Simulation summary

- boron-doped Hf₀.₅Zr₀.₅O₂ in the polar Pca2_1 phase, B on 12.5% of cation sites with compensating V_O on 3.12% of O sites, fully relaxed, one Hf₁₄Zr₁₄B₄O₆₂ SQS, uniform switching through the tetragonal P4_2/nmc structure: r²SCAN (remark: not checked against measurements; the tetragonal structure is no minimum here, so the path may pass by others) polarisation switching barrier 100.7 meV per formula unit, energy of the switched state referenced to the as-built state, dopants staying on the same sites 12.2 meV per formula unit, ½ΔP on switching, c-axis component 39.1 μC/cm2